DFT results

trigonal InGaNSb (P3m1), -2% biaxial strain in the (0001) plane / DFT (LDA) / electronic density of states near the Fermi level (within about 0.2 eV) 0.238 states/eV per atom / avg. in-plane stress (+ = tension) -2.887 GPa
tetragonal W2CuAl5 (P4/mmm), -1.6% biaxial strain in the (110) plane / SCAN (remark: doubtful) / electronic density of states near the Fermi level (within about 0.2 eV) 0.092 states/eV per atom
tetragonal Fe2Mn3Ni3 (P-4m2), on the lattice of Fe2Pt3Ni3 / DFT (LDA) / electronic density of states near the Fermi level (within about 0.2 eV) 1.652 states/eV per atom / spin polarisation in the vicinity of the Fermi level -1.53 % / highest spin moment of any atom 2.999 Bohr magnetons
trigonal PtTa4C4Sn (P3m1) / r²SCAN+rVV10 / electronic density of states near the Fermi level (within about 0.2 eV) 0.554 states/eV per atom